Simulation summary

| Formula | System | Functional | Remark | Initial-state component of the Nb 3d5/2 binding energy shift with respect to Nb coordinated by 5 Cl atoms in gaseous NbCl<sub>5</sub> [eV] |
|---|---|---|---|---|
| clean (0001) face of Al<sub>2</sub>O<sub>3</sub> in the alpha phase | Nb atom (in Cl4Nb; bonded to 4 Cl, and to 3 O of the surface) of reacted NbCl5 (split into Cl4Nb (on Al and O) and Cl (on Al)), adsorbate coverage of 0.73 per nm² | r2SCAN ΔSCF on r2SCAN+rVV10 geometries | not checked against measurements; other products may be lower; less sure for a transition metal in a compound | -0.53 |